DFT results

Within two-component LDA, tetragonal ferric arsenate (space group #82) is found to have a defect-free positron lifetime τ_bulk of 273 ps.

rhombohedral BaFeO3 (space group #160) was studied in two-component LDA, where its defect-free positron lifetime τ_bulk equals 143 ps.

Within two-component LDA, orthorhombic sodium yttrium bromide (space group #70) is found to have a defect-free positron lifetime τ_bulk of 288 ps.